Computed values

Y8CP3S4 in R-3m, neutral Y vacancy (next to 3 P and 3 S), 32-atom cell, from the pure elements by r2SCAN meta-GGA => defect formation enthalpy ΔH$_f$ 3.39 eV
GaIrRhZn (110) in F$\bar{4}$3m, cubic, 4.2 Å film by r2SCAN+SOC => E$_{surf}$ 1.97 J/m^2
Sn$_3$SrTi (11$\bar{2}$0) in P6$_3$/mmc, hexagonal, 13.8 Å film by DFT (PBEsol) => E$_{surf}$ 1.02 J/m^2
AlIr$_4$, film with its surfaces parallel to the (100) planes, about 9 Å thick ({310} on the underlying cubic axes), with Co for the outermost Ir by vdW-DF => theoretical band gap 0.00 eV